First-principles data

B3Al3P2Sb4 in P3m1 / LDA (remark: doubtful: it includes the strain energy of another functional's geometry) / energy of formation 0.2 eV per atom
YScAg in I4mm / r2SCAN / lattice constant a 3.465 Å / lattice constant c 12.27 Å / density 5.449 g/cm³ / mean distance to the nearest neighbour 2.999 Å